Calculated properties

Calculations on AlZnMoTi (Pmmm) (lattice parameters set to TiMoAuAl values) with DFT (LDA) yield a density of states within about 0.2 eV of the Fermi energy of 0.563 states/eV per atom and a mean magnitude of the group velocity on the Fermi surface of 4.050 10⁵ m/s.

With DFT (r2SCAN), we obtain for YVOSe2 (C2/m) (at 2.5 GPa) a theoretical band gap of 0.0 eV.

With DFT-PBEsol, we obtain for InLiNa2BrCl5 (P1) an incompressibility of 15 GPa.

Calculations on W2Ta2CN3 (Pm) with DFT (r2SCAN) yield a bulk resistivity at room temperature of 25 μΩ cm.

With HSE06+BSE, we obtain for CaGa2Sb2O7 (R32) a binding energy of the lowest zero-momentum exciton of 0.736 eV, a lowest optically allowed excitonic transition energy of 3.660 eV and a real part of the complex refractive index at 589 nm with excitonic effects of 2.128.

With DFT (r2SCAN), we obtain for In2TlK3I6 (Cm) an electron effective mass of 0.37 m_e.

Calculations on CaGeF6 (R-3) with DFT-PBEsol (remark: without LO-TO splitting) yield a highest phonon wavenumber at q = 0 (without LO–TO splitting) of 631 cm^-1.

Calculations on Zr2TiNb6 (Fmmm) with DFT-PBEsol yield a wavenumber of the lowest-lying optical phonon at the Brillouin zone centre (negative if imaginary) of 97.89 cm^-1.